Formula  Symmetry  Method  Result
Ce<sub>2</sub>CdO<sub>2</sub>Se<sub>2</sub>  P4<sub>2</sub>/nmc  DFT (r2SCAN)  principal component of the electric field gradient at the cadmium site -3.96 ×10²¹ V/m²; (V<sub>xx</sub> − V<sub>yy</sub>)/V<sub>zz</sub> at the Cd site 0.01; principal component of the electric field gradient at the oxygen site -0.57 ×10²¹ V/m²; (V<sub>xx</sub> − V<sub>yy</sub>)/V<sub>zz</sub> at the O site 0.92; O NQCC (absolute value) 0.352 MHz; maximum oxygen nuclear quadrupole resonance (NQR) frequency 0.094 MHz
Co<sub>4</sub>Ir  I4/m  r2SCAN+SOC  Ir orbital moment for magnetization along the c axis 0.142 Bohr magnetons; iridium orbital moment m<sub>orb</sub> for S ∥ a 0.136 Bohr magnetons